[harmonic transition-state theory on r2SCAN+rVV10//rev-vdW-DF2] Langmuir–Hinshelwood step Al(CH3)2* + MoO2F2* → Al(CH3)2F* + MoO2F* on Mo(110) (remark: the same calculation in rev-vdW-DF2 missed its lab check on barriers; a pose with a barely broken bond is lower; only an estimate, as no saddle converged): log10 kb (s⁻¹ per site, unit coverages) at 300 °C = 3.0